Task: estimate the r2SCAN result for ScZrGe (P4/nmm, #129).
Answer: lattice parameter along the a axis 4.071 Å, c-axis lattice parameter 7.552 Å, mass density 5.541 g/cm^3, average nearest-neighbor distance 2.836 Å and smallest interatomic separation 2.814 Å

Task: estimate the rev-vdW-DF2 result for an isolated sheet of Hf2Sn2PtSe10 (Cm, #8) (number of layers: 1).
Answer: VBM depth below vacuum 5.90 eV

Q: What does r2SCAN give for Sr3CaAg8 (C2, #5)?
A: The V/N is 24.9 Å3/atom.

Q: What does r2SCAN give for SrCaSi4 (P-3m1, #164)?
A: The lattice parameter along the a axis is 3.927 Å, the c-axis lattice parameter is 10.09 Å, the mass density is 2.958 g/cm^3, the average nearest-neighbor distance is 2.639 Å and the smallest interatomic separation is 2.407 Å.

Task: estimate the HSE06 result for the (100) surface of SnSi3 (Pmmn) (6.0 Å film, hydrogen-capped).
Answer: centre-to-centre vertical distance between the film's highest and lowest atoms other than hydrogen 4.094 Å and d_min (non-H atoms only) 2.341 Å

Q: What does LDA give for the (001) surface of CeTeCl (P4/nmm) (8.1 Å film)?
A: The DOS near EF (about ±0.2 eV) is 3.883 states/eV per atom, the spin polarization ratio near the Fermi energy is 99.38 % and the maximum spin magnetic moment on a single atom is 0.994 Bohr magnetons.

Task: estimate the r2SCAN result for N(i)^{×} in Ta3W5 (Im-3m, #229) (32-atom host supercell, W-rich regime).
Answer: E_form -0.62 eV

Task: estimate the rev-vdW-DF2 result for InSb5Te9 (P31m, #157).
Answer: energy of mixing ΔE_mix (reference states: Sb2Te3 and In2Te3, both in space group P-3m1) -4.919 meV per atom